DFT results

Q: What does r2SCAN+SOC give for Ba5Ir2O9 (P321)?
A: The SOC-induced valence-band spin splitting is 5 meV, the spin-splitting parameter α of the valence band is 0.05 eV Å and the conduction-band spin splitting is 3 meV.

Task: estimate the r2SCAN+SOC result for Sr2LuNbO6 double perovskite.
Answer: SOC-induced valence-band spin splitting 0.00 meV, spin-splitting parameter α of the valence band 0.00 eV Å, conduction-band spin splitting 0.00 meV and conduction-band spin-splitting constant α 0.00 eV Å

Q: What does r2SCAN+SOC give for triclinic TlInP2S6 (P-1)?
A: The SOC-induced valence-band spin splitting is 0.00 meV, the spin-splitting parameter α of the valence band is 0.00 eV Å, the conduction-band spin splitting is 0.00 meV and the conduction-band spin-splitting constant α is 0.00 eV Å.

Task: estimate the r2SCAN+SOC result for HgGeI2 (R3m).
Answer: SOC-induced valence-band spin splitting 0.00 meV and conduction-band spin splitting 0.00 meV